Calculated properties

Q: What does PBE+D3(BJ) give for Sb substituting for Mo (next to 2 Mo, 2 Se and 4 Te) in MoSeTe (Pm) (25% Sb) (remark: doubtful)?
A: The unit cell dimension c is 13.37 angstrom.

Task: estimate the DFT (r2SCAN) result for neutral H in an interstitial position in face-centered cubic elemental ruthenium (27-atom cell).
Answer: displacement d_max of the most displaced host atom 0.038 angstrom

Q: What does DFT (LDA) give for a (11-20)-oriented surface of Al3 As1 P2 (P3m1) (7.8 Å film) (remark: doubtful: it includes the strain energy of another functional's geometry)?
A: The specific surface energy is 1.0 J m⁻².

Q: What does PET-OMat-S (machine-learned potential) give for VNbC2 (R-3m)?
A: The formation energy per atom is -0.5 eV atom⁻¹.